Computed values

beta-silicon nitride, C_i center, spin magnetic moments of 1 and 2 μB in charge states +1 and 0, respectively, metastable in charge state 0 by HISS (remark: one vibration describes it poorly; such values missed their lab check) → Huang Rhys factor (charge +1, from the geometry of charge 0) 17, effective phonon energy (charge +1, along the +1/0 configuration coordinate) 86 meV, effective phonon energy (charge 0, along the +1/0 configuration coordinate) 47 meV
monoclinic HfO2 (No. 14), Tc-for-Hf substitution, net spin moment: 1 μB for charge -2, 0 μB for charge -3 by HISS (remark: one charge is never the lowest (negative U); a lower electronic state was found; one vibration describes it poorly; such values missed their lab check) → Huang Rhys factor (charge -2, from the geometry of charge -3) 65, effective phonon energy (charge -2, along the -2/-3 configuration coordinate) 23 meV, Huang Rhys factor (charge -3, from the geometry of charge -2) 48, effective phonon energy (charge -3, along the -2/-3 configuration coordinate) 23 meV
α-quartz silica, H_i-As_Si associate, spin magnetic moments of 1 and 0 μB in charge states -1 and -2, respectively, metastable in charge state -2 by HSE (remark: it has rearranged away from the named sites; one charge is never the lowest (negative U); the pair isn't bound at some charges; one vibration describes it poorly; such values missed their lab check) → Huang Rhys factor (charge -1, from the geometry of charge -2) 84, effective phonon energy (charge -1, along the -1/-2 configuration coordinate) 17 meV, Huang Rhys factor (charge -2, from the geometry of charge -1) 55, effective phonon energy (charge -2, along the -1/-2 configuration coordinate) 18 meV, emission width at 0 K (hole capture at charge -2) 0.58 eV
monoclinic gallium oxide, V_O center, at the O site with 3 Ga neighbors (average distance 1.91 Å), spin moment 0 μB in the +2 charge state and 1 μB in the +1 charge state, with the +2 charge state in a metastable structure by DD-r²SCAN (remark: one charge is never the lowest (negative U); one vibration describes it poorly; such values missed their lab check) → Huang Rhys factor (charge +2, from the geometry of charge +1) 100, effective phonon energy (charge +2, along the +2/+1 configuration coordinate) 16 meV, effective phonon energy (charge +1, along the +2/+1 configuration coordinate) 23 meV
InGaZnO4 (P2/m), interstitial F, with its cations ordered, net spin 1 μB at charge 0 and 0 μB at charge -1 by HISS (remark: one vibration describes it poorly; from an extrapolated curve; such values missed their lab check) → Huang Rhys factor (charge 0, from the geometry of charge -1) 61
4H-SiC (P63mc), N on C's site next to interstitial H, on the quasi-cubic site of C, net spin 0 μB at charge +2 and 1 μB at charge +1 by r²SCAN (remark: a lower electronic state was found; it has rearranged away from the named sites; one charge is never the lowest (negative U); the pair isn't bound at some charges; one vibration describes it poorly; such values missed their lab check) → Huang Rhys factor (charge +2, from the geometry of charge +1) 16, effective phonon energy (charge +2, along the +2/+1 configuration coordinate) 146 meV, effective phonon energy (charge +1, along the +2/+1 configuration coordinate) 82 meV
m-zirconia, Os_Zr center, spin magnetic moments of 0 and 1 μB in charge states -2 and -3, respectively, metastable in charge state -2 by DD-r²SCAN (remark: a lower electronic state was found; one charge is never the lowest (negative U); one vibration describes it poorly; from an extrapolated curve; such values missed their lab check) → Huang Rhys factor (charge -3, from the geometry of charge -2) 140